{"formula": "tetragonal TiTaN2", "sg": "I41/amd, #141", "case": "H at a vacancy trap on the N sublattice, H with 3 Ti and 3 Ta neighbors", "xc": "r2SCAN", "remark": "the real crystal is probably full of vacancies, unlike this ideal one", "energy quantum of the softest of the three localised hydrogen vibrations with the host held fixed [meV]": 104, "intermediate ħω of the three localized H modes in a rigid host lattice [meV]": 119, "highest H vibrational frequency ħω in the rigid-lattice approximation [meV]": 141}
{"formula": "MoSi2", "sg": "I4/mmm", "case": "H migration by the interstitial mechanism, at the highest saddle for diffusion in three dimensions, H next to 2 Si", "xc": "r2SCAN", "ħω of H (softer of two modes perpendicular to the path, fixed host) [meV]": 71, "energy ħω of the higher of the two H modes transverse to the diffusion path (frozen lattice) [meV]": 278}